Simulation summary

crystal & method & remark & result \\
\hline
Pm-3m NiAl(110)/P4$_2$/mnm SnO$_2$(100) junction & r2SCAN+rVV10 & this method failed a lab check: work of separation & work of separation 2.16 J/m² \\
crystalline Rh3Mo on amorphous Al2O3 & DFT-r2SCAN & a learned potential made the glass; this method failed its lab check & effective work function 4.950 eV \\